Computed values

Compound & Space group & Functional & Result \\
\hline
Sc$_{2}$Ru$_{2}$Si$_{2}$C & C2/m & r2SCAN & shortest Ru–C bond length 1.85 angstrom; shortest Ru–Si bond length 2.33 angstrom; shortest Sc–C bond length 2.52 angstrom \\
Ca$_{2}$Au$_{7}$Sn & P-4m2 & r2SCAN & closest Au–Au contact distance 2.65 angstrom; shortest Au–Sn bond length 2.86 angstrom; shortest Ca–Au bond length 3.13 angstrom \\
TiMnGa & P63/mmc & r2SCAN & shortest Mn–Ga bond length 2.52 angstrom; closest Ti–Ti contact distance 2.74 angstrom \\
Ag$_{5}$Zn$_{3}$ & P4/mmm & r2SCAN & shortest Ag–Zn bond length 2.72 angstrom \\
C$_{24}$H$_{22}$N$_{4}$O$_{8}$S$_{2}$ & P-1 & r2SCAN+rVV10 & shortest O–S bond length 1.45 angstrom \\
Hf$_{2}$MnRu & P4/mmm & r2SCAN & shortest Hf–Mn bond length 2.80 angstrom; shortest Hf–Ru bond length 2.80 angstrom \\
CoNiZnAl & P4mm & r2SCAN & shortest Co–Al bond length 2.45 angstrom; shortest Ni–Al bond length 2.47 angstrom; shortest Co–Zn bond length 2.48 angstrom \\
La$_{3}$Ru & Cmcm & r2SCAN & shortest La–Ru bond length 2.73 angstrom \\
Sr$_{6}$RuIr$_{2}$O$_{12}$ & C2/m & r2SCAN & shortest Ru–O bond length 1.93 angstrom; shortest Ir–O bond length 1.95 angstrom; shortest Sr–O bond length 2.42 angstrom \\
SrMg$_{6}$Cu$_{2}$ & P4/mmm & r2SCAN & closest Cu–Cu contact distance 2.45 angstrom; shortest Mg–Cu bond length 2.73 angstrom; closest Mg–Mg contact distance 3.13 angstrom; shortest Sr–Cu bond length 3.37 angstrom \\
SrCCl & C2/m & r2SCAN & closest C–C contact distance 1.25 angstrom; shortest Sr–C bond length 2.78 angstrom; shortest Sr–Cl bond length 2.93 angstrom \\
YAu2Zn4 & Cmmm & r2SCAN & shortest Au–Zn bond length 2.64 angstrom; shortest Y–Au bond length 3.07 angstrom \\
AgHgSF & Pmma & r2SCAN & shortest Hg–S bond length 2.35 angstrom; shortest Ag–F bond length 2.40 angstrom \\
Na$_{3}$Ag$_{2}$HP$_{4}$O$_{14}$ & P-1 & r2SCAN & shortest H–O bond length 1.20 angstrom; shortest P–O bond length 1.50 angstrom; shortest Ag–O bond length 2.11 angstrom; shortest Na–O bond length 2.33 angstrom \\
Hf4Fe2In3Sn2 & P2/m & r2SCAN & closest Fe–Fe contact distance 2.55 angstrom; shortest Hf–Fe bond length 2.61 angstrom; shortest Fe–In bond length 2.81 angstrom; shortest Fe–Sn bond length 2.82 angstrom; closest In–In contact distance 2.96 angstrom \\
Li$_{2}$Ag$_{3}$PuO$_{6}$ & C2/m & r2SCAN & shortest Pu–O bond length 2.01 angstrom; shortest Ag–O bond length 2.06 angstrom; shortest Li–O bond length 2.10 angstrom \\
ReAl12 & Im-3 & r2SCAN & shortest Re–Al bond length 2.70 angstrom \\
MnV$_{2}$Se$_{4}$S$_{2}$ & R3m & r2SCAN+rVV10 & shortest Mn–S bond length 2.38 angstrom; shortest V–Se bond length 2.49 angstrom \\
Ca$_{2}$Ni$_{3}$IrGa$_{4}$ & P-4m2 & r2SCAN & shortest Ni–Ga bond length 2.38 angstrom; shortest Ir–Ga bond length 2.45 angstrom; shortest Ca–Ga bond length 3.13 angstrom \\
C6H24F2N12O10P2 & P1 & r2SCAN+rVV10 & shortest H–O bond length 0.98 angstrom; shortest H–N bond length 1.01 angstrom; shortest C–O bond length 1.24 angstrom; shortest C–N bond length 1.32 angstrom; shortest P–O bond length 1.49 angstrom; shortest P–F bond length 1.58 angstrom \\
Cs$_{4}$BeH$_{6}$ & Cm & r2SCAN+rVV10 & shortest Be–H bond length 1.46 angstrom; shortest Cs–H bond length 2.89 angstrom \\
YSc$_{3}$Rh$_{4}$ & R-3m & r2SCAN & shortest Sc–Rh bond length 2.72 angstrom; shortest Y–Rh bond length 2.85 angstrom \\
YbCd3O4 & Cmmm & r2SCAN & shortest Yb–O bond length 2.34 angstrom; shortest Cd–O bond length 2.37 angstrom \\
CaSc$_{2}$MgAu$_{4}$ & R-3m & r2SCAN & shortest Mg–Au bond length 2.75 angstrom; shortest Sc–Au bond length 2.87 angstrom; shortest Ca–Au bond length 3.04 angstrom \\
Li$_{4}$RhSiO$_{6}$ & C2 & r2SCAN & shortest Si–O bond length 1.79 angstrom; shortest Rh–O bond length 1.95 angstrom; shortest Li–O bond length 2.01 angstrom \\
SrCuAu4In2 & R-3m & r2SCAN & shortest Au–In bond length 2.73 angstrom; shortest Cu–Au bond length 2.75 angstrom; shortest Sr–Au bond length 3.29 angstrom \\
MgNbN$_{2}$ & I4$_{1}$/amd & r2SCAN & shortest Mg–N bond length 2.15 angstrom; shortest Nb–N bond length 2.15 angstrom \\
Ti$_{2}$RhCu & I4/mmm & r2SCAN & shortest Ti–Cu bond length 2.62 angstrom; shortest Ti–Rh bond length 2.66 angstrom \\
CoPt & Cmcm & r2SCAN & closest Co–Co contact distance 2.39 angstrom; shortest Co–Pt bond length 2.61 angstrom \\
Rb$_{2}$Pu$_{2}$O$_{5}$ & P4/mmm & r2SCAN & shortest Pu–O bond length 2.14 angstrom; shortest Rb–O bond length 2.99 angstrom \\
Rh$_{2}$VGe & I4/mmm & r2SCAN & shortest Rh–Ge bond length 2.65 angstrom; shortest Rh–V bond length 2.65 angstrom \\
AlB2-type calcium disilicide & P6/mmm & r2SCAN & closest Si–Si contact distance 2.33 angstrom; shortest Ca–Si bond length 3.18 angstrom \\